Calculated properties

V5Cu [Cmmm] by rev-vdW-DF2 => density of states N(E) averaged over approximately E$_F$ ± 0.2 eV 1.199 states/eV per atom
monoclinic Pb$_4$Se$_2$STe [Pm, No. 6] by PET-OMat-S (machine-learned potential) (remark: without LO-TO splitting) => highest-frequency Γ mode without LO–TO splitting 173 cm⁻¹
trigonal In$_2$AlNSb$_2$ [P3m1, No. 156] by PET-OMat-S (machine-learned potential) => cell volume per atom 26.7 A^3/atom
KNiF2Cl2 [P4/mmm], on the lattice of KTiF2Cl2 by PBEsol+DMFT => calculated E$_g$ 0.00 eV
hexagonal BaBr$_2$ [P$\bar{6}$2m, No. 189], +3% uniaxial strain along [1-100], other dimensions held by PBEsol => energy difference ΔE with respect to the unstrained lattice 4.236 meV/atom, stress along the uniaxial loading direction (positive for tension) 1.335 GPa
Sc2GeS [R-3m] by PET-MAD-S 1.6 (machine-learned potential) => cell volume per atom 19.5 A^3/atom
monoclinic ordered Ta$_{0.5}$Nb$_{0.5}$Pt [C2/m, No. 12], +2.4% biaxial strain in the (001) plane by HSE06 => lowest zone-centre optic mode frequency (negative when imaginary) 46.51 cm⁻¹
rhombohedral Ti$_2$CSb [R$\bar{3}$m, No. 166] by WC (remark: doubtful: it includes the strain energy of another functional's geometry) => E$_f$ -0.74 eV/atom
tetragonal CaPdZnGa$_2$ [I$\bar{4}$m2, No. 119] by r2SCAN => basal-plane resistivity due to electron-phonon scattering at 300 K 18.77 μΩ cm, ρ$_{ph}$(300 K) along c 18.62 μΩ cm, total EPC strength λ 0.613, average distance an electron travels between collisions at 300 K 5.781 nm
Ta5Mo3 [Pmm2] by r2SCAN => resistivity ρ at 300 K 9.8 μΩ cm
B2 PdIn, -0.8% uniaxial strain along [110] by LDA => lowest zone-centre optic mode frequency (negative when imaginary) 145.4 cm⁻¹
MgHg4S5 [I-4m2] by PET-MAD-S 1.6 (machine-learned potential) => bulk modulus B 55 GPa
tetragonal Y$_2$GeMoO$_8$ [I$\bar{4}$, No. 82] by HSE06 => lattice parameter a 5.084 Å, unit-cell parameter c 11.04 Å, ρ$_{calc}$ 5.523 g/cc, mean nearest-neighbor separation 1.866 Å
monoclinic ordered Hf$_{0.75}$Zr$_{0.25}$Se$_2$ [C2/m, No. 12] by r2SCAN => ρ$_{calc}$ 6.862 g/cc, mean nearest-neighbor separation 2.633 Å, lattice parameter a 12.05 Å, unit-cell parameter b 7.644 Å, unit-cell parameter c 6.610 Å, conventional-cell β 90.02 °
rhombohedral Ge$_3$S$_5$Se [R3, No. 146] by r²SCAN+rVV10 (remark: without LO-TO splitting) => highest-frequency Γ mode without LO–TO splitting 387 cm⁻¹
tetragonal Ta$_2$NbAu [P4/mmm, No. 123] by PBEsol => single-crystal elastic constant C13 167.6 GPa, single-crystal elastic constant C33 264.2 GPa, single-crystal elastic constant C44 67.63 GPa, ν (Hill average) 0.361, longitudinal wave velocity of the polycrystalline aggregate 4.304 km/s, transverse elastic wave velocity in the polycrystal 2.006 km/s
hexagonal Na$_2$LiSb [P6$_3$/mmc, No. 194] by PBEsol => single-crystal elastic constant C33 48.59 GPa, single-crystal elastic constant C44 13.51 GPa, ν (Hill average) 0.197, longitudinal wave velocity of the polycrystalline aggregate 4.048 km/s, transverse elastic wave velocity in the polycrystal 2.486 km/s, Debye temperature from elastic wave velocities 278.0 K
orthorhombic Mg$_4$N$_2$Se [Cmcm, No. 63] by DD-r²SCANH => calculated E$_g$ 2.40 eV
La3Au3Bi2SbH3 [R3] by vdW-DF2 (remark: without LO-TO splitting) => highest-frequency Γ mode without LO–TO splitting 1326 cm⁻¹
Co4Ni [Immm] by HSEsol => cell volume per atom 11.1 A^3/atom
B2PSb [R3m] by r²SCAN+SOC => E$_f$ 0.08 eV/atom
tetragonal Zn$_4$GeSe$_5$ [I4, No. 79] by PBEsol => Debye temperature from elastic wave velocities 278.8 K
monoclinic AgBiO$_3$ [C2/m, No. 12] by r2SCAN => ρ$_{calc}$ 7.900 g/cc, mean nearest-neighbor separation 2.166 Å, lattice parameter a 5.733 Å, unit-cell parameter b 9.815 Å, unit-cell parameter c 6.081 Å, conventional-cell β 116.3 ° [expt.: AgBiO3 (ilmenite-type, R-3): density = 8.18 g/cm³ (296 K, from unit cell, neutron powder diffraction)]
rhombohedral CuFe$_2$IO$_6$ [R3, No. 146] by PBEsol+DMFT => largest screened d-shell local moment in the paramagnetic phase 4.717 μ_B, largest unscreened (instantaneous) d-shell local moment 4.743 μ_B